{"formula": "AgBaSi", "sg": "No. 198", "xc": "HSEsol", "density of states within about 0.4 eV of the Fermi level [states/eV per atom]": 0.428}
{"formula": "RuVNb4", "sg": "No. 123", "xc": "r2SCAN", "density of states within about 0.4 eV of the Fermi level [states/eV per atom]": 0.891}
{"formula": "AlGaZnSc", "sg": "No. 47", "case": "neutral Sc-on-Al antisite (ScAl), 32-atom cell", "xc": "SG4", "density of states within about 0.4 eV of the Fermi level [states/eV per atom]": 0.390}
{"formula": "Al4Co2TaTi", "sg": "No. 99", "case": "substitutional Zn impurity at the Al site (ZnAl) (next to 4 Co and 4 Ti), 12.5% Zn", "xc": "r2SCAN", "density of states within about 0.4 eV of the Fermi level [states/eV per atom]": 0.635}
{"formula": "SnMnSb2O8", "sg": "No. 65", "case": "neutral O interstitial (O_i), 24-atom cell", "xc": "r2SCAN+rVV10", "remark": "not the ground state", "density of states within about 0.4 eV of the Fermi level [states/eV per atom]": 0.134, "spin polarisation near the Fermi level [%]": 87.21, "net spin moment of the cell [μB]": 9.815, "largest spin moment on one atom [μB]": 4.185}
{"formula": "Ca3Ag2Zn2P4", "sg": "P-3m1", "case": "neutral Zn vacancy, 33-atom cell", "xc": "LDA", "density of states within about 0.4 eV of the Fermi level [states/eV per atom]": 0.262}
{"formula": "CuSr", "sg": "No. 62", "case": "neutral Cu monovacancy (VCu) (site 2 of 2), 32-atom cell", "xc": "HISS", "density of states within about 0.4 eV of the Fermi level [states/eV per atom]": 0.485}
{"formula": "In4NAs2Sb", "sg": "R3m", "case": "neutral In vacancy (next to 1 As and 3 Sb), 32-atom cell", "xc": "r2SCAN", "density of states within about 0.4 eV of the Fermi level [states/eV per atom]": 0.246}
{"formula": "Ti2Hf3Ge3", "sg": "No. 193", "case": "neutral Ti monovacancy (VTi), 32-atom cell", "xc": "PBEsol", "density of states within about 0.4 eV of the Fermi level [states/eV per atom]": 0.595}
{"formula": "In2Zn2Mg2Sr", "sg": "No. 166", "xc": "r2SCAN", "density of states within about 0.4 eV of the Fermi level [states/eV per atom]": 0.281}
{"formula": "ZnCu2Sc3", "sg": "No. 123", "case": "substitutional Pd impurity at the Cu site (PdCu), 12.5% Pd", "xc": "PBEsol", "density of states within about 0.4 eV of the Fermi level [states/eV per atom]": 0.819}
{"formula": "Bi2AsTe", "sg": "No. 166", "case": "neutral As-on-Bi antisite (AsBi), 32-atom cell", "xc": "r2SCAN", "remark": "doubtful: the cell, or its vacuum, may be too small for this result", "density of states within about 0.4 eV of the Fermi level [states/eV per atom]": 0.373}